Calculated properties

When the reaction IrCp(CO)2* + O* → Ir(CO)2* + cyclo[CH(O)CHCHCHCH]* on Ir(100) is calculated with RPBE//rev-vdW-DF2 (remark: an adsorbate's ring lies on the surface, and has nearly left its metal; a much lower path may exist), the barrier height from the separately adsorbed reactants is 1.48 eV.